DFT results

With r2SCAN+rVV10, we obtain for a C atom (in C2CoNO3; bonded to O and Co; one of 2 alike) of the adsorbed product of the step Co(CO)3(NO) → Co(CO)2(NO)* + CO on hydroxylated α-cristobalite SiO2(101) (single silanols, 4.9 OH/nm²) (coverage 0.61 per nm²) (remark: the product may have lower forms) an interatomic distance between bonded C and O atoms of 1.14 Å, an interatomic distance between bonded C and Co atoms of 1.77 Å and a Δz above the uppermost heavy atom of the adsorbate-free surface of 2.7 Å.
Calculations on a C atom (bonded to O and Co, and to 3 Mo of the surface; one of 4 alike) of intact adsorbed dicobalt hexacarbonyl tert-butylacetylene on clean Mo(110) (coverage 0.65 per nm²) with r2SCAN+rVV10 (remark: partly dissociated, with a bond stretched by over 18%) yield an interatomic distance between bonded C and O atoms of 1.29 Å, an interatomic distance between bonded C and Co atoms of 1.94 Å, a min. C-Mo bond length (to surface) of 2.09 Å, a length of the longest bond from carbon to surface molybdenum of 2.34 Å and a Δz above the uppermost heavy atom of the adsorbate-free surface of 1.6 Å.
Calculations on C on O's site next to Y on Zr's site in HfZrO4 (Pc) (polar orthorhombic phase, Hf and Zr in alternate (001) planes, charge -1, at a 4-fold site of O, C1 symmetry) with RPBE at r2SCAN's lattice yield a d(C–O) at the defect of 1.586 Å.
Calculations on a strontium–carbon defect pair (SrHf–CO) in orthorhombic hafnium oxide (HfO2) (#29) (charge -2, at a 4-fold site of O, C1 symmetry) with RPBE at r2SCAN's lattice yield a d(C–O) at the defect of 1.597 Å.